Simulation summary

Compound & Space group & System & Theory & Remark & Result \\
\hline
titanium disilicide & Cmcm & Si randomly substituted for Ti, 9% of Ti sites, equivalent to 3.0 per 100 total lattice sites & GGA-PBEsol & many defects may have changed form on relaxing & typical dNN(Ti–Ti) 3.26 Å; typical distance d(Ti–Si) to the closest Si atom 2.56 Å; typical dNN(Si–Si) 2.43 Å \\
titanium trialuminide & I4/mmm & Ti randomly substituted for Al, D0₂₂ structure, 6.2 defects per 100 lattice sites, i.e. 8% of the Al sublattice & GGA-PBEsol & - & typical dNN(Ti–Ti) 2.82 Å; typical distance d(Ti–Al) to the closest Al atom 2.70 Å; typical dNN(Al–Al) 2.72 Å \\